HISS gives F on N's site with added H near the interface of Si3N4 on the polar faces of GaN (at a depth of 3.2 Å in GaN, measured from interface 1 between its Ga face (0001) and Si3N4) (remark: one site in one model; its depth differs with its charge; the same calculation in HSE06 missed its lab check) an energy of the +3/+1 transition level relative to the valence-band edge of GaN of 1.70 eV.